Experimentally, GeSb4Te7 (amorphous) has an optical gap of 0.5 eV (film, optical transmission). With GGA-PBEsol, we obtain for hexagonal GeSb4Te7 (P-3m1) (remark: doubtful: the gap is so narrow that the bands may be crossed or inverted) a theoretical band gap of 0.12 eV.

With PW91, we obtain for TiTaNbCo9 (P4mm) (+3% biaxial strain in the (110) plane) a theoretical band gap of 0.00 eV.

Calculations on Hf2CO2 (I4/mmm) with r2SCAN+D3(BJ) yield a theoretical band gap of 0.00 eV.

With PBE+D3, we obtain for BaGaGeH (P3m1) (+4.5% biaxial strain in the (11-20) plane) a theoretical band gap of 0.00 eV.

With r2SCAN+D3(BJ), we obtain for ordered In0.75Al0.25As (R3m) a theoretical band gap of 0.59 eV.

With HSEsol, we obtain for GeZnSSe (P-6m2) (remark: doubtful: the step to a band edge, which was taken from another method's bands, may not hold here) a theoretical band gap of 0.64 eV.

With HSE, we obtain for a freestanding sheet of WTeSe a theoretical band gap of 1.93 eV.

Calculations on HfMoN2 (P4/mmm) (on the lattice of TiMoN2) with r²SCAN yield a theoretical band gap of 0.00 eV.

With GGA-PBE, we obtain for Nb2ZrMoO8 (Pmm2) (-3% uniaxial strain along [010]) a theoretical band gap of 0.00 eV.

With GGA-PBEsol, we obtain for LiHP2O6 (R32) a theoretical band gap of 3.26 eV.

With RPBE, we obtain for MnIr2NiAl4 (Cmmm) a theoretical band gap of 0.00 eV.

Calculations on Pb3HgTe4 (R3m) with r2SCAN0 yield a theoretical band gap of 1.61 eV.

With r²SCAN, we obtain for ordered Ga0.4Al0.6 (C2/m) (-3.6% biaxial strain in the (001) plane) a theoretical band gap of 0.00 eV.

With WC, we obtain for NiCuIn4 (I422) a theoretical band gap of 0.00 eV.

With r2SCAN+D3(BJ)-ATM, we obtain for Ba4CaZr5O15 (Cmmm) (+2% uniaxial strain along [001]) a theoretical band gap of 3.64 eV.

With GW (G0W0@PBE), we obtain for Ti2SnO6 (C2) (+2% biaxial strain in the (001) plane) a theoretical band gap of 5.67 eV.

Calculations on Zn2Cd2SeTe3 (R3m) with r2SCANh yield a theoretical band gap of 1.40 eV.

Calculations on Cs2Au2Br3Cl3 (Fmm2) (-3.6% biaxial strain in the (100) plane) with GGA-PBEsol yield a theoretical band gap of 0.16 eV.

Calculations on Ni2Ge (Pnma) with vdW-DF-cx yield a theoretical band gap of 0.00 eV.

As measured, unstrained Li3N (P6/mmm) has a band gap of 2.2 eV (300 K). Calculations on alpha-Li3N (+1% biaxial strain in the (0001) plane) with HSE06@PBE yield a theoretical band gap of 2.05 eV.

With RPBE, we obtain for Pb3HgVP4 (P-43m) (at 8 GPa) a theoretical band gap of 0.00 eV.

Calculations on ZrGe3O8 (C222) (+1% biaxial strain in the (001) plane, other dimensions held) with HSE06@PBE yield a theoretical band gap of 3.72 eV.

Calculations on sulvanite Cu3NbS4 with HSE yield a theoretical band gap of 2.69 eV.

Measurements on SiO2 (quartz, P3121) at ambient pressure find a band gap of 9.0 eV (approximate). Calculations on alpha-quartz SiO2 (at 1.5 GPa) with HSE06@PBE yield a theoretical band gap of 8.00 eV.